Computed values

At the HSE06 level, trigonal Ba2SrIn2 (space group P-3m1) shows a computed band gap of 0.00 eV.
At the PBEsol level, tetragonal In4GeP2S (space group I-42m) shows a computed band gap of 0.27 eV.
At the M08-SO level, HfZrPtS6 (space group P3m1) shows a computed band gap of 3.52 eV.
According to r2SCAN+SOC, tetragonal ZrV2Ru3 (space group P4/mmm) has a computed band gap of 0.00 eV.